Computed values

evGW0@PBEsol gives 3R-silver aluminate (+1.5% (10-10) biaxial strain, out-of-plane dimension fixed) a calculated smallest direct gap of 4.041 eV. WC gives the platinum indium carbide Pt3InC [Pm-3m] a volume of 14.9 Å³/atom.